Calculated properties

Within DFT-r2SCAN, HfCo2Pd in P4/mmm is found to have a wavelength (dip in reflectance) of 400 nm and a reflectance (dip in reflectance) of 56 %. Within r²SCAN+rVV10, Rb8PaO6 in R-3 is found to have a wavelength (dip in reflectance) of 420 nm and a reflectance (dip in reflectance) of 4 %. Y3MgSc3S8 in R-3m was studied in DFT-r2SCAN, where its wavelength (dip in reflectance) equals 510 nm and its reflectance (dip in reflectance) equals 3 %. Within DFT-r2SCAN, Mn2FeRh in I-4m2 is found to have a wavelength (dip in reflectance) of 490 nm and a reflectance (dip in reflectance) of 54 %. Ca4Rh2CuZn in P-6m2 was studied in r²SCAN+rVV10, where its wavelength (dip in reflectance) equals 480 nm and its reflectance (dip in reflectance) equals 47 %. Within DFT-r2SCAN, La2Rh4ZnGa3 in P-4m2 is found to have a wavelength (dip in reflectance) of 650 nm and a reflectance (dip in reflectance) of 53 %. Within DFT-r2SCAN, InZrS2 in P-3m1 is found to have a wavelength (dip in reflectance) of 610 nm and a reflectance (dip in reflectance) of 16 %. Within DFT-r2SCAN, orthorhombic SrNbO3 is found to have a wavelength (dip in reflectance) of 500 nm and a reflectance (dip in reflectance) of 0.0 %. Within DFT-r2SCAN, BaIrPd2Ga4 in R-3m is found to have a wavelength (dip in reflectance) of 430 nm and a reflectance (dip in reflectance) of 29 %. Within DFT-r2SCAN, BaIn2GaGe in Imm2 is found to have a wavelength (dip in reflectance) of 550 nm and a reflectance (dip in reflectance) of 58 %. Y6PtP2S3 in C2/m was studied in DFT-r2SCAN, where its wavelength (dip in reflectance) equals 540 nm and its reflectance (dip in reflectance) equals 20 %. Within DFT-r2SCAN, SrMgAu4Zn2 in R-3m is found to have a wavelength (dip in reflectance) of 470 nm and a reflectance (dip in reflectance) of 57 %. Y4GaSiN in Cmcm was studied in DFT-r2SCAN, where its wavelength (dip in reflectance) equals 400 nm and its reflectance (dip in reflectance) equals 35 %. Within r²SCAN+rVV10, titanium monoselenide (TiSe) in P21/m is found to have a wavelength (dip in reflectance) of 470 nm and a reflectance (dip in reflectance) of 29 %. Within DFT-r2SCAN, YRh3H6 in R32 is found to have a wavelength (dip in reflectance) of 450 nm and a reflectance (dip in reflectance) of 26 %. Within DFT-r2SCAN, Sr2AgAu in Amm2 is found to have a wavelength (dip in reflectance) of 520 nm and a reflectance (dip in reflectance) of 47 %.